DFT results

r2SCAN+rVV10 gives GaCuNi$_3$Ge$_3$ (Pm) a mean atomic volume of 13.4 Å^3/atom.